revPBE gives zinc-blende GaBi(110) surface (11.2 Å thick) (remark: doubtful) a D(E) averaged from about 0.2 eV below to about 0.2 eV above EF of 0.040 states/eV per atom. DFT-PBE gives ordered PtGe0.5Si0.5(010) surface (Pmc21) (12.2 Å thick) a D(E) averaged from about 0.2 eV below to about 0.2 eV above EF of 0.449 states/eV per atom. DFT-PBEsol predicts that ordered NiGe0.5Si0.5(001) surface (P21) (4.6 Å thick) has a D(E) averaged from about 0.2 eV below to about 0.2 eV above EF of 0.419 states/eV per atom. DFT-PBEsol predicts that LaPd2Al2(100) surface (P4/nmm) (6.6 Å thick) has a D(E) averaged from about 0.2 eV below to about 0.2 eV above EF of 0.704 states/eV per atom. DFT-PBEsol gives W2Mo(001) surface (I4/mmm) (4.7 Å thick) a D(E) averaged from about 0.2 eV below to about 0.2 eV above EF of 2.016 states/eV per atom. DFT-PBEsol gives the (10-10) surface of Co2NiSi6 (P-3m1) (13.0 Å film) a D(E) averaged from about 0.2 eV below to about 0.2 eV above EF of 0.371 states/eV per atom. DFT-r2SCAN predicts that InSn(110) surface (P4/mmm) (4.7 Å thick) has a D(E) averaged from about 0.2 eV below to about 0.2 eV above EF of 0.646 states/eV per atom. PBE+D3(BJ) predicts that a 2D slab of VSnS2Se2 (Pm) (1-layer-thick film) has a D(E) averaged from about 0.2 eV below to about 0.2 eV above EF of 0.468 states/eV per atom, a spin polarisation near the Fermi level of 54.86 % and a maximum local spin moment of 0.887 Bohr magnetons. r2SCAN+rVV10 predicts that a 2D slab of TaS2 (R-3m) (3L) has a D(E) averaged from about 0.2 eV below to about 0.2 eV above EF of 0.460 states/eV per atom. DFT-PBE predicts that orthorhombic MnP(001) surface (8.8 Å thick) has a D(E) averaged from about 0.2 eV below to about 0.2 eV above EF of 0.610 states/eV per atom, a spin polarisation near the Fermi level of -38.42 % and a maximum local spin moment of 2.320 Bohr magnetons. DFT (LDA) gives a sheet of Hf2TaS5Se (Cm) (2 layers) a D(E) averaged from about 0.2 eV below to about 0.2 eV above EF of 0.301 states/eV per atom. DFT (LDA) gives TaSi (P63/mmc) a D(E) averaged from about 0.2 eV below to about 0.2 eV above EF of 0.815 states/eV per atom. DFT-PBE predicts that a 2D slab of TiSnSSe3 (Pm) (2L) has a D(E) averaged from about 0.2 eV below to about 0.2 eV above EF of 0.217 states/eV per atom. optB86b-vdW gives Ca2N(11-20) surface (R-3m) (8.9 Å thick) a D(E) averaged from about 0.2 eV below to about 0.2 eV above EF of 0.354 states/eV per atom. AM05 gives the (110) surface of AgCdIn (Fmmm) (7.0 Å film) (remark: doubtful) a D(E) averaged from about 0.2 eV below to about 0.2 eV above EF of 0.428 states/eV per atom. DFT-PBE gives a (001)-oriented slab of LuS (t ≈ 11 Å, outermost Lu atoms replaced with Zr) a D(E) averaged from about 0.2 eV below to about 0.2 eV above EF of 0.532 states/eV per atom.